First-principles data

* tantalum arsenide (TaAs) [I4_1md, tetragonal]: r2SCAN density 12.25 g/cm³, energy above competing phases -54 meV/atom, cohesive energy 6.05 eV/atom, states at Fermi level 0.05 per eV per atom